* ZrTaNi2Si4 [P4mm]: BLYP (remark: doubtful: it includes the strain energy of another functional's geometry) ΔH_f -0.35 eV/atom
* MgCu2In2S5 [P1]: PBEsol ΔH_f -0.67 eV/atom
* VPd5Te [P4/mmm]: MACE-MPA-0 (machine-learned potential) ΔH_f -0.25 eV/atom
* Eu4GeSTe4 [I4mm]: HSE06 (remark: doubtful: it includes the strain energy of another functional's geometry) ΔH_f -1.50 eV/atom
* SnTaSTe3 [P3m1]: rVV10 ΔH_f -0.25 eV/atom
* WAlSe4 [C2/m]: r²SCAN ΔH_f -0.53 eV/atom
* CTe2 (carbon ditelluride) [P42/mnm]: r²SCAN+D3(BJ) ΔH_f 1.15 eV/atom
* MnCoTiSi2 [I-4m2]: r²SCAN (remark: doubtful) ΔH_f -0.46 eV/atom
* ZrSnS2Se2 [P-3m1]: rev-vdW-DF2 ΔH_f -0.97 eV/atom
* Co3PtPdNi7 [Pmmm]: SevenNet-l3i5 (machine-learned potential) ΔH_f 0.04 eV/atom
* Ta3MoSi2 [Fmm2]: PET-MAD-S 1.6 (machine-learned potential) ΔH_f -0.55 eV/atom
* Cu2SnSTe2 [P3m1]: PBEsol ΔH_f -0.10 eV/atom